First-principles data

Calculations on PtRbCsH<sub>4</sub> in #119 (+2% [100] uniaxial strain, lateral dimensions fixed) with DFT (PBEsol) yield a theoretical band gap of 2.45 eV.

With OFR2, we obtain for Cr<sub>2</sub>W<sub>4</sub>NbZrN<sub>4</sub> in #107 (uniaxially strained by +1.2% along [001]) a theoretical band gap of 0.00 eV.

Calculations on Ca4N2HBr in R-3m (on the lattice of Sr4N2HBr) with r2SCAN meta-GGA yield a theoretical band gap of 2.67 eV.

Calculations on C4H6 in C2/m with DD-PBE0 yield a theoretical band gap of 7.96 eV.

With PBE0, we obtain for SnBa<sub>2</sub>I<sub>6</sub> in #166 a theoretical band gap of 2.88 eV.

With HSE06+D3, we obtain for C5H5FIN in P21/m a theoretical band gap of 3.05 eV.

Calculations on CrVP in #162 with HSE06 hybrid DFT yield a theoretical band gap of 0.00 eV.

With GW (G₀W₀@LDA), we obtain for rhombohedral potassium niobate (+2% (10-10) biaxial strain, out-of-plane dimension fixed) a theoretical band gap of 3.93 eV.

Calculations on AgAu2PSe4 in I-42m with MS2 yield a theoretical band gap of 0.00 eV.

Calculations on Rb<sub>4</sub>Te<sub>3</sub>Se in #6 ((001) plane strained biaxially by -3%) with HSE06 hybrid DFT yield a theoretical band gap of 1.52 eV.

Calculations on Hf<sub>2</sub>Cu<sub>4</sub>Te<sub>5</sub>S in #8 with r2SCAN0 yield a theoretical band gap of 1.61 eV.

With HSE06 hybrid DFT, we obtain for BiTeS in #12 (+2% (001) biaxial strain, out-of-plane dimension fixed) a theoretical band gap of 0.00 eV.